Simulation summary

DFT (r2SCAN) predicts that an O atom (bonded to 3 In and 1 Ga; 3.82 Å from the defect) at an O vacancy holding two H (charge 0; as two H on metals; the missing O was bonded to 1 In and 2 Ga; nearest metals Ga at 2.1 Å, In at 2.1 Å, Ga at 2.4 Å, Ga at 3.2 Å and In at 3.7 Å) in amorphous InGaZnO_x (In/Ga/Zn molar ratio 3/2/1) (remark: not checked against measurements; a learned potential made the glass; with the core hole its sign may differ) has an initial-state O 1s core-level binding energy shift relative to the O average in the defect-free film of 0.15 eV and an initial-state O 1s core-level binding energy shift relative to the same atom in the defect-free structure of 0.01 eV.

DFT (r2SCAN) predicts that an O atom (neighbours Ga at 1.89 Å (which has 4 O), Zn at 1.93 Å (4 O), Zn at 1.96 Å (4 O); 2.8 Å from the defect) at an O vacancy holding one H (charge -1; as H on metal; the missing O was bonded to 1 Ga and 2 Zn; nearest metals Zn at 1.2 Å, Zn at 1.8 Å, Ga at 1.9 Å, Zn at 3.3 Å and Ga at 3.8 Å) in amorphous InGaZnO$_4$ with a low mass density of 5.53 g cm⁻³ (remark: not checked against measurements; a learned potential made the glass; it may ionize in a larger cell; metals trap two of the electrons, and in HSE06 such forms are almost never as stable as charge +1; without the cell's charged background, about 0.2 eV higher per unit of positive charge; with the core hole its sign may differ) has an initial-state O 1s core-level binding energy shift relative to the O average in the defect-free film of -0.21 eV and an initial-state O 1s core-level binding energy shift relative to the same atom in the defect-free structure of -0.70 eV.

DFT (r2SCAN) predicts that an O atom (bonded to 3 In and 1 Zn; 3.50 Å from the defect) at interstitial H (charge -1; as a hydroxyl; nearest metals Ga at 2.5 Å, In at 2.7 Å, In at 2.9 Å, In at 2.9 Å and In at 2.9 Å) in amorphous InGaZnO_x (In/Ga/Zn molar ratio 10/1/1) (remark: not checked against measurements; a learned potential made the glass; metals trap two of the electrons, and in HSE06 such forms are almost never as stable as charge +1; without the cell's charged background, about 0.2 eV higher per unit of positive charge; with the core hole its sign may differ) has an initial-state O 1s core-level binding energy shift relative to the O average in the defect-free film of 0.05 eV and an initial-state O 1s core-level binding energy shift relative to the same atom in the defect-free structure of -0.01 eV.

DFT (r2SCAN) predicts that an O atom (bonded to 2 Ga and 1 Zn; 3.20 Å from the defect) at an O vacancy (charge 0; the missing O was bonded to 2 Ga and 1 Zn; nearest metals Ga at 1.6 Å, Zn at 1.7 Å, Ga at 2.8 Å, Zn at 3.0 Å and Ga at 3.2 Å) in amorphous Ga-Zn oxide (Ga:Zn = 1:1) (remark: not checked against measurements; a learned potential made the glass; with the core hole its sign may differ) has an initial-state O 1s core-level binding energy shift relative to the O average in the defect-free film of 0.38 eV and an initial-state O 1s core-level binding energy shift relative to the same atom in the defect-free structure of 0.21 eV.